Within r2SCAN+rVV10, P-6m2 WC(10-10) with an I4/mmm TiAl3(001) overlayer is found to have a work of separation (WoS) of 4.66 J/m², a shortest interatomic distance across the interface of 1.96 angstrom and a contact potential difference Φ(TiAl3) − Φ(WC) of -1.17 eV.